r2SCAN+rVV10 predicts that CsSrRuCl6 (space group No. 149) has a cell volume per atom of 34.1 Å^3/atom.